Calculated properties

Compound & Space group & Case & Functional & Remark & Result \\
\hline
monoclinic HfO2 & P21/c & In on Hf's site, net spin 1 μB at charge 0 and 0 μB at charge -1 & HSE06 & the same atoms are lower as another defect; from an extrapolated curve; such values missed their lab check & relaxation energy (charge 0, from the geometry of charge -1) 1.13 eV; Huang Rhys factor (charge 0, from the geometry of charge -1) 34 \\
beta-trisilicon tetranitride & P63/m, No. 176 & iron at an interstitial site, net spin 3 μB at charge +1 and 2 μB at charge 0 & HISS & such values missed their lab check & relaxation energy (charge +1, from the geometry of charge 0) 0.57 eV; Huang Rhys factor (charge +1, from the geometry of charge 0) 6.2; effective phonon energy (charge +1, along the +1/0 configuration coordinate) 79 meV; relaxation energy (charge 0, from the geometry of charge +1) 0.55 eV; Huang Rhys factor (charge 0, from the geometry of charge +1) 6.0; effective phonon energy (charge 0, along the +1/0 configuration coordinate) 76 meV \\
sinoite (disilicon dinitride oxide) & - & hydrogen at an interstitial site, net spin 0 μB at charge +1 and 1 μB at charge 0 & HSE06 & a lower electronic state was found; one charge is never the lowest (negative U); such values missed their lab check & relaxation energy (charge +1, from the geometry of charge 0) 4.89 eV \\
α-quartz SiO2 & P3221 & Se on O's site, net spin 2 μB at charge +2 and 1 μB at charge +1, in a metastable form at charge +1 & HSE06 & the spin is unsure; such values missed their lab check & relaxation energy (charge +2, from the geometry of charge +1) 1.05 eV; Huang Rhys factor (charge +2, from the geometry of charge +1) 31; effective phonon energy (charge +2, along the +2/+1 configuration coordinate) 25 meV; relaxation energy (charge +1, from the geometry of charge +2) 1.08 eV; Huang Rhys factor (charge +1, from the geometry of charge +2) 33; effective phonon energy (charge +1, along the +2/+1 configuration coordinate) 25 meV \\
4H-carborundum & - & oxygen at an interstitial site, net spin 1 μB at charge +1 and 0 μB at charge 0, in a metastable form at charge 0 & DD-r2SCAN & from an extrapolated curve; such values missed their lab check & relaxation energy (charge +1, from the geometry of charge 0) 1.30 eV; Huang Rhys factor (charge +1, from the geometry of charge 0) 29 \\
c-elemental silicon & - & aluminum at an interstitial site, net spin 1 μB at charge +2 and 0 μB at charge +1 & DD-r2SCAN & such values missed their lab check & relaxation energy (charge +2, from the geometry of charge +1) 0.01 eV; Huang Rhys factor (charge +2, from the geometry of charge +1) 0.30; effective phonon energy (charge +2, along the +2/+1 configuration coordinate) 34 meV; relaxation energy (charge +1, from the geometry of charge +2) 0.01 eV; Huang Rhys factor (charge +1, from the geometry of charge +2) 0.30; effective phonon energy (charge +1, along the +2/+1 configuration coordinate) 34 meV \\
InGaZnO4 & P2/m & Se on O's site, with its cations ordered, on the O site with 1 Ga + 3 In neighbours at a mean 2.15 Å, net spin 1 μB at charge +3 and 0 μB at charge +2, in a metastable form at charge +2 & DD-r2SCAN & it has rearranged away from the named sites; one charge is never the lowest (negative U); an unsure charge correction; such values missed their lab check & relaxation energy (charge +3, from the geometry of charge +2) 1.01 eV; relaxation energy (charge +2, from the geometry of charge +3) 1.88 eV \\
zinc-blende SiGe & F-43m & Re on Si's site, an ordered alloy, net spin 2 μB at charge +1 and 1 μB at charge 0 & HSE06 & such values missed their lab check & relaxation energy (charge +1, from the geometry of charge 0) 0.05 eV; Huang Rhys factor (charge +1, from the geometry of charge 0) 2.1; effective phonon energy (charge +1, along the +1/0 configuration coordinate) 25 meV; relaxation energy (charge 0, from the geometry of charge +1) 0.05 eV; Huang Rhys factor (charge 0, from the geometry of charge +1) 2.1; effective phonon energy (charge 0, along the +1/0 configuration coordinate) 26 meV \\
carbon & Fd-3m, No. 227 & substitutional beryllium dopant, net spin 2 μB at charge 0 and 1 μB at charge -1 & DD-r2SCAN & the spin is unsure; such values missed their lab check & relaxation energy (charge 0, from the geometry of charge -1) 0.28 eV; Huang Rhys factor (charge 0, from the geometry of charge -1) 2.6; effective phonon energy (charge 0, along the 0/-1 configuration coordinate) 106 meV; relaxation energy (charge -1, from the geometry of charge 0) 0.26 eV; Huang Rhys factor (charge -1, from the geometry of charge 0) 2.1; effective phonon energy (charge -1, along the 0/-1 configuration coordinate) 123 meV \\
wurtzite gallium mononitride & P63mc, No. 186 & niobium-on-gallium substitution, net spin 0 μB at charge +2 and 1 μB at charge +1 & HSE06 & such values missed their lab check & relaxation energy (charge +2, from the geometry of charge +1) 0.67 eV; Huang Rhys factor (charge +2, from the geometry of charge +1) 12; effective phonon energy (charge +2, along the +2/+1 configuration coordinate) 49 meV; relaxation energy (charge +1, from the geometry of charge +2) 0.64 eV; Huang Rhys factor (charge +1, from the geometry of charge +2) 12; effective phonon energy (charge +1, along the +2/+1 configuration coordinate) 46 meV \\